We ran r²SCAN's bands fitted to HSE06's (with spin-orbit coupling) on CdZnO2 (space group P3m1) and found that its HSE06+SOC band gap of the bands used is 1.48 eV.

We ran r²SCAN+U on Nb3V5O20 (space group P1) and found that its incompressibility is 41 GPa.

We ran r²SCAN+D4 on MoNF (space group P63mc) and found that its mean atomic volume is 12.2 Å3/atom.

When Ag2CuVO4 (space group I-4) is calculated with r²SCAN+rVV10, the heat of formation is -1.29 eV/atom.

We ran r2SCAN on BiS₃Sc (space group Pnma, #62) and found that its incompressibility is 72 GPa.

We ran r2SCAN on Ag₂BaLaO₄ (space group P4/mmm, #123) and found that its net spin moment is 0.00 μB per atom.

We ran r²SCAN+rVV10 on wurtzite-derived zinc titanium nitride and found that its incompressibility is 174 GPa.

When As₆Rh₇Y₄ (space group Im3̄m, #229) is calculated with r²SCAN, with independent particles, the imaginary refractive index k of the film at 365 nm is 2.12 and the thin-film refractive index (n) at λ = 365 nm is 2.64.

When Cu2SiO3 (space group Cmc21) is calculated with Boltzmann equation in r²SCAN, the Wigner coherence term as a fraction of the total lattice thermal conductivity at room temperature (r2SCAN, Boltzmann transport) is 9.52 %, the max-to-min anisotropy ratio of the phonon thermal conductivity at room temperature from r²SCAN BTE calculations is 1.67, the worst-direction phonon thermal conductivity kph at room temperature (Boltzmann transport, r2SCAN) is 2.83 W/m-K, the mean phonon Γ/ω (r2SCAN, 300 K) is 2.8 % and the average κL at room temperature (BTE, r2SCAN) is 3.72 W/m-K.

We ran r2SCAN on BiCsSn (space group Pnma, #62) and found that its mass density is 5.29 g/cm³, its decomposition energy (negative if stable) is 8 meV/atom and its cohesive energy is 2.44 eV/atom.

We ran AMSET without the carriers' screening of phonons (r²SCAN's bands fitted to HSE06's, with spin-orbit coupling) on AgScTe₂ (space group P4̄2₁m, #113) and found that its AMSET electron drift mobility at T = 900 K is 7 cm² V⁻¹ s⁻¹, its (S²σ)_max (n-type, T = 900 K, AMSET) is 25.8 μW/(cm K²), its S (AMSET, ne = 10¹⁹ cm⁻³, T = 900 K) is -546 μV/K, its maximum figure of merit zT under electron doping at 900 K using an assumed lattice thermal conductivity is 1.32, its second-best-axis μn at 900 K computed with AMSET is 4 cm² V⁻¹ s⁻¹ and its 1/τ_POP (electrons, pure crystal, 900 K) is 256.6 per ps.

We ran r2SCAN on YAlH6 (space group R-3m) and found that its heat of formation is -0.35 eV/atom.

When Mg₃Nb₆O₁₁ (space group P3̄m1, #164) is calculated with r2SCAN, the net spin moment is 0.00 μB per atom.

In the lab, CrB2 (C32, hexagonal, P6/mmm) shows a formation enthalpy of -31 kcal/mol. We ran PBEsol on chromium diboride (space group R3̄m, #166) and found that its heat of formation is -0.46 eV/atom.

We ran r2SCAN on Nb₆Zr (space group R3̄, #148) and found that its heat of formation is 0.05 eV/atom.

When Cs₂Mo₃O₁₂Ti (space group P321, #150) is calculated with r2SCAN, the heat of formation is -2.37 eV/atom.

When Ba3SnTe4 (space group Pmm2) (temperature: 600, bands: hse06, doping: 21) is calculated with Boltzmann transport at a constant relaxation time (r²SCAN's bands fitted to HSE06's, with spin-orbit coupling), the n-type Seebeck coefficient S (CRTA, n = 10²¹ cm⁻³, T = 600 K) is -102 μV/K, the conductivity mass for n-type doping of 10²¹ cm⁻³ at 600 K is 0.52 m_0, the Nv*K* (n-type, n = 10²¹ cm⁻³, T = 600 K) is 6.7, the (S²σ)_max for electron doping (CRTA, τ = 10 fs, T = 600 K) is 59.6 μW/(cm K²), the peak thermoelectric power factor (PF) for electrons along the most favorable axis at 600 K with a constant relaxation time of 10 fs is 127.8 μW/(cm K²) and the ratio of the maximum n-type power factor along the best axis to the worst-axis power factor at the same carrier concentration and 600 K is 8.0.

When O₉Ta₂V₄ (space group P3̄c1, #165) is calculated with r2SCAN, the mass density is 7.23 g/cm³, the decomposition energy (negative if stable) is 33 meV/atom and the cohesive energy is 6.66 eV/atom.

Experiment gives PbZrO3 (Pbam) a bulk modulus of 102 GPa. We ran r2SCAN on orthorhombic perovskite PZO (space group Pbam, #55) and found that its incompressibility is 125 GPa.

When Dy₂Ge₆O₂Se₇ (space group P3̄m1, #164) is calculated with r²SCAN+rVV10, the mass density is 6.41 g/cm³ and the decomposition energy (negative if stable) is 78 meV/atom.

When Cu₂Te₃Ti (space group Imm2, #44) is calculated with r²SCAN+rVV10, the heat of formation is -0.40 eV/atom.

When 1T-tantalum disulfide is calculated with r²SCAN, for the best-conducting or the mean polarisation, the ħω at interband Im ε = 1 (best-conducting or mean polarization) is 0.60 eV.

We ran r2SCAN on Cu2BeGeS4 (space group I-42m) and found that its net spin moment is 0.00 μB per atom.

When O₆PoTi₂ (space group C2, #5) is calculated with r²SCANh, the high-frequency dielectric constant is 5.72, the minimum optical phonon frequency at q = 0 is 104 cm^-1 and the wavenumber of the highest vibrational mode at the Brillouin zone center with TO–LO splitting is 803 cm^-1.